DFT results

According to r²SCAN, an O atom (bonded to 2 In and 2 Zn; 3.22 Å from the defect) at an O vacancy holding one H (charge +1; as H on metal; the missing O was bonded to 2 In and 1 Zn; nearest metals In at 1.7 Å, In at 2.4 Å, Ga at 3.1 Å, Zn at 3.3 Å and In at 3.6 Å) in amorphous InGaZnO₄ with a low mass density of 4.75 g cm⁻³ (remark: not checked against measurements; a learned potential made the glass; without the cell's charged background, about 0.2 eV higher per unit of positive charge; with the core hole its sign may differ) has a ΔE_B(O 1s, initial state) with respect to the pristine-film O average of 0.48 eV and an O 1s binding energy shift without final-state effects, relative to the same atom in the absence of the defect of -0.02 eV.